DFT results

| Formula | Symmetry | Case | Method | Cleavage energy [J m-2] |
|---|---|---|---|---|
| rhombohedral I6 Li2 Se1 | R3̄ | atomically thin sheet, N = 2 layers | rVV10 | 0.31 |
| trigonal Ga2 S1 Te1 | P3̄m1 | atomically thin sheet, N = 4 layers | rev-vdW-DF2 | 0.25 |